## monoclinic YScSi$_{2}$O$_{7}$ (No. 5)
DFT (PBE) results
calculated band gap E$_{g}$: 4.70 eV

## monoclinic GeSi$_{2}$N$_{4}$ (No. 6), +1% biaxial strain in the (001) plane
HSE06@PBE results
calculated band gap E$_{g}$: 4.82 eV